crystal; case; functional; remark; base-10 logarithm of the gas pressure in bar at 25 °C; base-10 logarithm of the gas pressure in bar at 100 °C; base-10 logarithm of the gas pressure in bar at 400 °C
excess nitrogen atom in a-Ti37Al27C36; mean over cells, most stable site half filled in equilibrium with ideal N2 gas; RPBE on rescaled r²SCAN geometries; "not checked against measurements; the glass itself settled at a site, which makes this unsure; a cell of the glass isn't fully settled; a most stable site has a host atom moved to another place, and a lower one may have been missed; a learned potential made the glass"; -48.6; -37.0; -16.6
an extra O atom in amorphous W2C; mean over cells, most stable site half filled in equilibrium with ideal triplet O2 gas; r2SCAN; "not checked against measurements; a most stable site has a host atom moved to another place, and a lower one may have been missed; a learned potential made the glass"; -74.6; -57.6; -27.7